DFT results

1. gaseous TaF4(OH)⁺, doublet, cation of: tetrafluoro(hydroxo)tantalum: ωB97X-D3(BJ) maximum Hirshfeld spin population on a single F atom 0.02, Hirshfeld spin on the coordinated OH group 0.96
2. gaseous CF3CH2CF3⁺, doublet, cation of: 1,1,1,3,3,3-hexafluoropropane: ωB97X-D3(BJ) maximum Hirshfeld spin population on a single F atom 0.09, lowest Hirshfeld spin population on one C atom that bears no H 0.03, highest Hirshfeld spin population on one C atom that bears no H 0.20, spin population (Hirshfeld) of the CH₂ moiety 0.45
3. gaseous TaF5(NCMe)⁻, doublet, anion of: (acetonitrile)pentafluorotantalum: ωB97X-D3(BJ) maximum Hirshfeld spin population on a single F atom 0.02, Hirshfeld spin population on the acetonitrile ligand 0.83
4. gaseous TiCpF3⁺, doublet, cation of: (cyclopentadienyl)trifluorotitanium: ωB97X-D3(BJ) maximum Hirshfeld spin population on a single F atom 0.03